Calculated properties

monoclinic MgAsS₃ (C2/m), conduction-band electrons
functional: r²SCAN + SOC
Seebeck coefficient at 600 K (doping 1e+18 per cm³): -657 μV/K
Seebeck coefficient at 600 K (doping 1e+19 per cm³): -459 μV/K
Seebeck coefficient at 600 K (doping 1e+20 per cm³): -264 μV/K
Seebeck coefficient at 600 K (doping 1e+21 per cm³): -102 μV/K

monoclinic Na₂B₁₂H₁₂ (P2₁/c), p-type transport
functional: r²SCAN + SOC
remark: The holes are so heavy that they may hop rather than move in bands, which the calculation assumes
Seebeck coefficient at 600 K (doping 1e+18 per cm³): 852 μV/K
Seebeck coefficient at 600 K (doping 1e+19 per cm³): 653 μV/K
Seebeck coefficient at 600 K (doping 1e+20 per cm³): 455 μV/K
Seebeck coefficient at 600 K (doping 1e+21 per cm³): 256 μV/K

Cd2Sn2Sb3P (C2), holes
functional: HSE06 + SOC
Seebeck coefficient at 600 K (doping 1e+18 per cm³): 221 μV/K
Seebeck coefficient at 600 K (doping 1e+19 per cm³): 299 μV/K
Seebeck coefficient at 600 K (doping 1e+20 per cm³): 145 μV/K
Seebeck coefficient at 600 K (doping 1e+21 per cm³): 56 μV/K

orthorhombic Sn(SCN)F (Pnma), p-type transport
functional: r²SCAN + SOC
Seebeck coefficient at 600 K (doping 1e+18 per cm³): 697 μV/K
Seebeck coefficient at 600 K (doping 1e+19 per cm³): 499 μV/K
Seebeck coefficient at 600 K (doping 1e+20 per cm³): 303 μV/K
Seebeck coefficient at 600 K (doping 1e+21 per cm³): 123 μV/K

monoclinic TiNb₂O₇ (Cm), p-type transport
functional: r²SCAN + SOC
remark: The holes are so heavy that they may hop rather than move in bands, which the calculation assumes
Seebeck coefficient at 600 K (doping 1e+18 per cm³): 743 μV/K
Seebeck coefficient at 600 K (doping 1e+19 per cm³): 544 μV/K
Seebeck coefficient at 600 K (doping 1e+20 per cm³): 345 μV/K
Seebeck coefficient at 600 K (doping 1e+21 per cm³): 137 μV/K

rhombohedral Sr₃Bi₂ (R3̄), p-type transport
functional: HSE06 + SOC
Seebeck coefficient at 600 K (doping 1e+18 per cm³): 133 μV/K
Seebeck coefficient at 600 K (doping 1e+19 per cm³): 233 μV/K
Seebeck coefficient at 600 K (doping 1e+20 per cm³): 89 μV/K

monoclinic YCuMgTe₃ (P2₁/m), p-type transport
functional: HSE06 + SOC
Seebeck coefficient at 600 K (doping 1e+18 per cm³): 511 μV/K
Seebeck coefficient at 600 K (doping 1e+19 per cm³): 316 μV/K
Seebeck coefficient at 600 K (doping 1e+20 per cm³): 143 μV/K
Seebeck coefficient at 600 K (doping 1e+21 per cm³): 34 μV/K

tetragonal MgCdS₂ (P4̄m2), conduction-band electrons
functional: HSE06 + SOC
Seebeck coefficient at 600 K (doping 1e+18 per cm³): -397 μV/K
Seebeck coefficient at 600 K (doping 1e+19 per cm³): -207 μV/K
Seebeck coefficient at 600 K (doping 1e+20 per cm³): -68 μV/K

CsCd(NO2)3 (R3), electrons
functional: r²SCAN + SOC
remark: The electrons are so heavy that they may hop rather than move in bands, which the calculation assumes
Seebeck coefficient at 600 K (doping 1e+18 per cm³): -890 μV/K
Seebeck coefficient at 600 K (doping 1e+19 per cm³): -691 μV/K
Seebeck coefficient at 600 K (doping 1e+20 per cm³): -493 μV/K
Seebeck coefficient at 600 K (doping 1e+21 per cm³): -293 μV/K

Ca2ZnP2 (Cmc21), electrons
functional: HSE06 + SOC
Seebeck coefficient at 600 K (doping 1e+18 per cm³): -503 μV/K
Seebeck coefficient at 600 K (doping 1e+19 per cm³): -308 μV/K
Seebeck coefficient at 600 K (doping 1e+20 per cm³): -136 μV/K
Seebeck coefficient at 600 K (doping 1e+21 per cm³): -68 μV/K

tetragonal K₂PdBr₄ (P4/mmm), conduction-band electrons
functional: HSE06 + SOC
Seebeck coefficient at 600 K (doping 1e+18 per cm³): -608 μV/K
Seebeck coefficient at 600 K (doping 1e+19 per cm³): -411 μV/K
Seebeck coefficient at 600 K (doping 1e+20 per cm³): -221 μV/K
Seebeck coefficient at 600 K (doping 1e+21 per cm³): -69 μV/K

tetragonal Sr₂Ca₂P₂O (I4/mmm), conduction-band electrons
functional: HSE06 + SOC
Seebeck coefficient at 600 K (doping 1e+18 per cm³): -452 μV/K
Seebeck coefficient at 600 K (doping 1e+19 per cm³): -258 μV/K
Seebeck coefficient at 600 K (doping 1e+20 per cm³): -98 μV/K